Q: What does r²SCAN give for BaBe2N2 in I4/mcm (absolute temperature 300 K)?
A: The percentage ratio of third-order to harmonic forces under classical thermal sampling is 14, the percentage of the inverse lifetime of heat-carrying phonons due to four-phonon collisions is 9 and the tunnelling contribution as a percentage of thermal conductivity is 2.